First-principles data

AgTbTe2 in P-42_1m by HSEsol (remark: not the ground state; doubtful) => calculated band gap 1.4 eV
Al12Si in Im-3, (0 0 1) face, 3.8-Å-thick slab by r2SCAN+D3(BJ) => calculated band gap 0.0 eV
Cu2S2SnTe in Cc by HSE06 => calculated band gap 0.8 eV
AlAs5Ga4 in Cm, (0 1 0) face, 6.0-Å-thick slab by HSE06@PBE => calculated band gap 0.9 eV [measured: Al0.2Ga0.8As (alloy, F-43m): band gap 1.76 eV (film, low temperature, -400 mV bias, photocurrent onset)]
I6MnRb2 in Fm-3m by HSE06 => calculated band gap 0.0 eV
Lu2Pt in Pnma by N12 => calculated band gap 0.0 eV
Mg4Sc5Ni in P4/mmm, (110) surface, 9.0 Å film by PBEsol => calculated band gap 0.0 eV
Cl2KTl in R3m, (11-20) face, 6.5-Å-thick slab by HSE06 => calculated band gap 4.7 eV